| Crystal | System | Method | Remark | Result |
|---|---|---|---|---|
| dissociation of Mo(NH)Br4* into MoBr4* and NH* on Mo/N-terminated β-Mo2N(001) | - | optB88-vdW//rev-vdW-DF2 | this method puts whole depositions too far uphill | ΔE of reaction with adsorbates at infinite separation -0.78 eV |
| CNH2(a) → NH2(a) + C(a), HfN(100), Hf/N termination | - | RPBE//rev-vdW-DF2 | not checked against measurements; the program warned about an electronic state | ΔE of reaction with adsorbates at infinite separation -0.93 eV |
| the reaction SiF(CH3)3* → SiF(CH3)2* + CH3* on Ru(0001) | - | RPBE//rev-vdW-DF2 | not checked against measurements | ΔE of reaction with adsorbates at infinite separation -0.12 eV |
| amorphous SiO2 with 4.1 OH groups per square nanometer | reaction O-H* + O-Hf(MeCp)2(OMe)* → (O)2Hf(MeCp)2* + MeOH (later ligand exchange; following O-H* + Hf(MeCp)2Me(OMe) → O-Hf(MeCp)2(OMe)* + CH4; the grafted Hf is bonded to one O of the surface), 1.45 nm² cell | RPBE//r2SCAN+rVV10 | not checked against measurements; one patch of a glass that a learned potential made | reaction energy to the separated products 0.69 eV; ΔE_r at the best site identified, products at infinite separation 0.13 eV; pre-desorption reaction energy (to adsorbed products) 0.95 eV; energy needed to release the adsorbed product into the gas phase -0.26 eV |